Computed values

According to PBEsol, a Sn atom occupying an As lattice site (SnAs) (site 2 of 2) in ordered InAs₀.₇₅Sb₀.₂₅ (I4̄2m) (1 in 12) (remark: doubtful) has a net spin magnetic moment per cell of 0.193 Bohr magnetons and a largest local magnetic moment (spin contribution) of 0.034 Bohr magnetons.
According to vdW-DF-cx, a Fe atom occupying a Ga lattice site (FeGa) in wurtzite GaP (1 in 18) (remark: doubtful: the moment doesn't fit the electron count, so bands are partly filled on this k-mesh) has a net spin magnetic moment per cell of 4.257 Bohr magnetons and a largest local magnetic moment (spin contribution) of 3.221 Bohr magnetons.
At the TASK level, Fe substituting for W in hexagonal WSi2 (P6222) (1 in 9) shows a net spin magnetic moment per cell of 2.029 Bohr magnetons and a largest local magnetic moment (spin contribution) of 2.355 Bohr magnetons.
According to r²SCAN+rVV10, Mn substituting for Si (site 2 of 5) in 15R-SiC (R3m) (1 in 20) has a net spin magnetic moment per cell of 3 Bohr magnetons and a largest local magnetic moment (spin contribution) of 2.726 Bohr magnetons.
According to rev-vdW-DF2, a Zr atom occupying a Mo lattice site (ZrMo) (next to 3 Se and 3 Te) in ordered MoSe₁.₅Te₀.₅ (P3m1) (1 in 8) (remark: doubtful: the moment doesn't fit the electron count, so bands are partly filled on this k-mesh) has a net spin magnetic moment per cell of 1.514 Bohr magnetons and a largest local magnetic moment (spin contribution) of 0.243 Bohr magnetons.
According to PBEsol+SOC, a Sb atom occupying a Zn lattice site (SbZn) (site 2 of 3) in Mg₃Zn₃S₄Se₂ (P3m1) (1 in 12) has a net spin magnetic moment per cell of 0.993 Bohr magnetons, a largest local magnetic moment (spin contribution) of 0.256 Bohr magnetons and a highest atom-resolved orbital moment mL in absolute value of 0.003 Bohr magnetons.
According to r²SCAN+D3(BJ), a neutral Nb interstitial in Ba3MgTaNbO9 (P3m1) (30-atom cell) has a net spin magnetic moment per cell of 3 Bohr magnetons and a largest local magnetic moment (spin contribution) of 1.271 Bohr magnetons.
According to r²SCAN, a Tl atom occupying a Sn lattice site (TlSn) in SnTi₃O₇ (P2₁/m) (1 in 4) has a net spin magnetic moment per cell of 1 Bohr magnetons and a largest local magnetic moment (spin contribution) of 0.166 Bohr magnetons.